Formula  Symmetry  Case  Theory  Remark  Result  expt.
InGaAl2N4  P-42m  -  r²SCAN  -  calculated smallest direct gap 2.399 eV  -
In2GeSiO7  No. 8  -1.5% biaxial strain in the (001) plane  GGA-PBEsol  -  harmonic mean of the directional hole effective masses 1.944 m_e; energy relative to the unstrained structure 2.961 meV/atom; half-trace of the in-plane stress tensor (compression negative) -2.358 GPa  -
Cu3In  Pm-3m  on the lattice of Cu3Ge  GGA-PBEsol  -  calculated band gap Eg 0.0 eV  -
Sn2Si6C7Ge  No. 156  +0.8% biaxial strain in the (0001) plane  GFN1-xTB (tight binding)  -  N(E) within ~0.4 eV of EF 0.046 states/eV per atom; energy relative to the unstrained structure 1.900 meV/atom; half-trace of the in-plane stress tensor (compression negative) 2.829 GPa  -
YAgSi2O6  No. 123  at 4 GPa  GGA-PBEsol  -  mean atomic volume 9 Å³ per atom  -
TiSnSrBaO6  No. 47  +1.5% uniaxial strain along [001]  GGA-PBEsol  -  mean atomic volume 13 Å³ per atom  -
zinc-blende ZnSe  No. 216  +1% uniaxial strain along [111]  GW (G₀W₀@PBE)  -  calculated band gap Eg 2.3 eV  unstrained ZnSe (F-43m): band gap = 2.8 eV (0 K)
MoWN2  No. 25  -  PET-OMat-S (machine-learned potential)  without LO-TO splitting  top zone-centre optical mode 583 cm^-1  -
SrAg2Si2  I4/mmm  +3% biaxial strain in the (001) plane, other dimensions held  PET-MAD-S 1.6 (machine-learned potential)  without LO-TO splitting  top zone-centre optical mode 383 cm^-1  -
Mo4Ti8CN3  No. 164  -  r2SCAN+SOC  -  calculated band gap Eg 0.0 eV  -
TaS2  -  sheet  RPBE  -  N(E) within ~0.2 eV of EF 0.772 states/eV per atom  -
SnGe7  P3m1  -  PET-MAD-S 1.6 (machine-learned potential)  -  bulk elastic modulus 56 GPa  -